First-principles data

HSE06 hybrid DFT gives the point defect Mo_i in GaN (charge +3, spin 3/2, about Cs symmetry, nucleus: Ga with 4 N at 1.91 to 2.02 Å, 2.81 Å from the atom with the most spin) (remark: the isotropic part lacks core polarization) an isotropic ⁶⁹Ga hyperfine coupling a of 6.56 MHz and an axial ⁶⁹Ga hyperfine coupling b (A∥ = a + 2b) of -0.37 MHz. DD-PBE0 on HSE06 geometries gives an In_Ga-O_i pair in β-Ga2O3 (C2/m) (charge -1, spin 1/2, on the Ga site with 6 O at a mean 2.00 Å, about C1 symmetry, nucleus: Ga with 6 O at 1.92 to 2.13 Å, 2.68 Å from the atom with the most spin) (remark: this charge is never the stable one; the isotropic part lacks core polarization) an isotropic ⁶⁹Ga hyperfine coupling a of -19.5 MHz and an axial ⁶⁹Ga hyperfine coupling b (A∥ = a + 2b) of -0.47 MHz. PBEsol on HSE06 geometries gives interstitial Ta in zinc-blende GaAs (F-43m) (charge +2, spin 3/2, about Td symmetry, nucleus: Ga with 4 As at 2.37 to 2.54 Å and 1 Ta at 2.68 Å, 2.68 Å from the atom with the most spin, mean of 4 alike) (remark: the isotropic part lacks core polarization) an isotropic ⁶⁹Ga hyperfine coupling a of 1.76 MHz and an axial ⁶⁹Ga hyperfine coupling b (A∥ = a + 2b) of 2.24 MHz. PBEsol on HSE06 geometries predicts that the point defect Sn_P in GaP (charge +1, spin 1, about C3v symmetry, nucleus: Ga with 3 P at 2.35 Å and 1 Sn at 2.53 Å, 2.53 Å from the atom with the most spin) (remark: the ground state is unsure; rough, as it's sensitive to the k-mesh; the isotropic part lacks core polarization) has an isotropic ⁶⁹Ga hyperfine coupling a of -31.5 MHz and an axial ⁶⁹Ga hyperfine coupling b (A∥ = a + 2b) of -1.08 MHz.